Calculated properties

Pt8Al (No. 139), temperature: 1000 by self-consistent phonons (a learned potential corrected by r2SCAN, on DFT's structure as the potential relaxed it when warm) -> static frequency of the softest supercell mode at 1000 K from SCPH with an r2SCAN-corrected MLIP 31 cm^-1, static frequency of the softest cell-doubling mode at 1000 K (SCPH, r2SCAN-corrected potential) 42 cm^-1, static frequency of the lowest-lying zone-centre optic mode at 1000 K by SCPH with an interatomic potential corrected to the r2SCAN level 75 cm^-1, SCPH anharmonicity parameter σ at T = 1000 K with quantum nuclear motion, using an interatomic potential corrected to the r2SCAN level 0.38, volume at 1000 K from SCPH with an r2SCAN-corrected machine-learned potential 15.49 Å³ per atom, SCPH phonon free energy at 1000 K using a machine-learned potential corrected to r2SCAN -450.6 meV/atom